{"compound": "Zr solute at the Σ19 (116)/[1-10] symmetrical tilt grain boundary of bcc Mo", "system": "solute on the Mo site 2.6 Å away from the interface plane, boundary area of 0.61 nm² per solute atom", "method": "r2SCAN", "remark": "this method missed its lab check", "solute binding energy relative to a substitutional site in bulk Mo, negative if bound [eV]": -0.44}
{"compound": "Ta at the coincidence interface of Mo(110) with two sheets of graphene", "system": "one solute atom per 1.12 nm², matched at 16:22 surface cells, rotated by 6.2°, graphene strained by -0.1% and -2.6%", "method": "rev-vdW-DF2", "remark": "not checked against measurements; an idealized interface, with no sites tried inside the graphene", "solute binding energy at the most stable site relative to a substitutional site in bulk Mo, negative if bound [eV]": -0.15}